Simulation summary

CoF2(110), reaction Co(hfac)2* → Co vacancy + Co(hfac)2(g) at a top Co atom (originally bonded to 5 F), 1.25 nm² cell
functional: rev-vdW-DF2//r²SCAN+rVV10
remark: not checked against measurements; another spin state is close in energy; its electronic state is in doubt
etch product desorption energy: 2.15 eV

(0001) surface of fluorinated α-Al2O3, 10.2 F atoms/nm², reaction Al(OCH3)* + 2 F* → Al vacancy + AlF2(OCH3)(g) at a top Al atom (originally bonded to 3 F and 3 O), reconstructed surface, 1.37 nm² cell
functional: r²SCAN+rVV10
remark: not checked against measurements; the surface has many rebuilt forms, and lower ones may exist
etch product desorption energy: 5.79 eV

fluorinated anatase TiO2(101), with 10.3 F per nm², reaction Ti(Me2amd)2* + 2 F* → Ti vacancy + TiF2(Me2amd)2(g) (Me2amd = N,N'-dimethylacetamidinate) at a top Ti atom (originally bonded to 4 O and 2 F), 1.16 nm² cell
functional: ωB97M-V//r²SCAN+rVV10
remark: not checked against measurements; a state may be metastable
etch product desorption energy: 3.76 eV

fivefold-coordinated site on GaF3(01-12), reaction Ga(SCH3)* + 2 F* → Ga vacancy + GaF2(SCH3)(g) at a top Ga atom (originally bonded to 5 F), lateral cell area of 2.01 nm²
functional: ωB97M-V//r²SCAN+rVV10
remark: not checked against measurements
etch product desorption energy: 4.51 eV